DFT results

crystal  symmetry  case  method  result
AgCu2In  F-43m  at 8 GPa  r²SCAN  volume per atom 15 Å³ per atom
SrCo2As2  #139  -  GGA-PBEsol  average DOS within approximately ±0.2 eV of the Fermi level 0.715 states/eV per atom; spin polarization around the Fermi energy 28.90 %; largest atomic spin magnetic moment 0.432 Bohr magnetons